DFT results

| compound | system | method | remark | result |
|---|---|---|---|---|
| Zr_Si defect near the orthorhombic Hf0.5Zr0.5O2(100)/amorphous SiO2 interface | 1.1 Å into the amorphous SiO2 from interface 1, at a site bonded to 4 O | TASK | one site in one model; a metastable level in HSE06; involves a charge at which the stack's own anions bond to each other; the same calculation in HSE06 missed its lab check | ε(+2/+1) above the valence band of orthorhombic-phase Hf0.5Zr0.5O2 0.92 eV |
| O interstitial near the o-Hf0.5Zr0.5O2(100)/a-Al2O3 interface | 4.4 Å into the amorphous Al2O3 from interface 1, bonded to 3 Al at charge 0, bonded to 3 Al at charge -2 | r²SCAN | one site in one model; a metastable level in HSE06; not converged with the cell's size; a charge may be bound only by the small cell; its depth differs with its charge; the same calculation in HSE06 missed its lab check | ε(-1/-2) above the valence band of orthorhombic-phase Hf0.5Zr0.5O2 1.54 eV |